First-principles data

Calculations on a Ge–vacancy defect pair (Ge_{Si}–V_{O}) in alpha-quartz silica (charge +1, spin 1/2, about C1 symmetry, nucleus: O with 2 Si at 1.61 Å, 4.28 Å from the atom with the most spin) with r²SCAN on HSE06 geometries (remark: this charge is never the stable one) yield a ¹⁷O CQ of -5.14 MHz and a Voronoi spin population of the atom of 0.004 electrons.